Simulation summary

crystal; space group; system; method; remark; result
Ga2MgGeO6; R3; -; HSE06+BSE; -; "reflectance at 589 nm 11.17 %; optical constant n at 589 nm 2.004"
K2H4CoTe2O10; P-1; -; LDA+U; -; net spin moment 0.16 μB/atom
Pt3Se; Cmcm; P = 12 GPa; DFT-r2SCAN; -; "longest Se–neighbour distance in the first coordination sphere 2.983 Å; volumetric change -7.667 %"
Ge2Te5; C2/m; +1.8% shear strain between [100] and [010]; DFT-HSE06; -; theoretical band gap 0.73 eV
Ni2BaSb2; I4/mmm; -; DFT-HSE06; -; electronic DOS in a window of about ±0.2 eV centered on the Fermi energy 0.370 states/eV per atom
AlGaNi2CoFeHf2; Pmm2; lattice fixed to that of Ti2FeCoNi2GaAl; DFT-PBEsol; -; theoretical band gap 0.00 eV
ReMoTaSe6; Cm; sheared by +2.25% between the [001] and [010] axes; r2SCAN+D3(BJ); -; "⟨dNN⟩ 2.521 Å; shortest Ta–neighbor distance in the first coordination shell 2.554 Å; longest Ta–neighbour distance in the first coordination sphere 2.580 Å"
Ti3WAl2; P4/mmm; -; DFT (LDA); -; electronic DOS in a window of about ±0.2 eV centered on the Fermi energy 0.665 states/eV per atom
GaZn4Cu5; P4/mmm; lattice fixed to that of Cu5Zn4Sn; DFT-r2SCAN; -; electronic DOS in a window of about ±0.2 eV centered on the Fermi energy 0.247 states/eV per atom
AlBi2MnO6; R3; -; DFT-r2SCAN; without LO-TO splitting; highest phonon wavenumber at q = 0 (without LO–TO splitting) 687 cm-1
MgP4O8; P-1; -; r2SCANh; -; "lowest photon energy hν with α ≥ 10 μm⁻¹ 3.360 eV; reflectance at 589 nm 11.19 %; optical constant n at 589 nm 1.978; optical constant k at λ = 589 nm 0.199; optical constant n at 193 nm 1.911; optical constant k at λ = 193 nm 0.667"
Zn4TeSSe2; P1; -; DFT-r2SCAN; -; formation energy per atom -0.77 eV atom⁻¹
CdAg2SiSeTe3; Aem2; ordering with Cm symmetry, 42% of pairs unlike; DFT-r2SCAN; -; formation energy per atom -0.27 eV atom⁻¹
Cd3MgTeSe3; Cm; -; DFT-PBEsol; -; me* 0.09 m₀
PdUSb2; P4/nmm; +3% biaxial strain parallel to (001); SevenNet-l3i5 (machine-learned potential); -; cell volume per atom 23.5 Å³ per atom
Al2Ru2TaGe; I4/mmm; -; PET-OMat-S (machine-learned potential); -; "polycrystalline shear modulus in the Voigt-Reuss-Hill approximation 84.80 GPa; Young's modulus (Voigt–Reuss–Hill average) 220.6 GPa; elastic stiffness constant C11 294.4 GPa; elastic stiffness constant C12 148.3 GPa; elastic stiffness constant C13 125.3 GPa; elastic stiffness constant C33 279.1 GPa"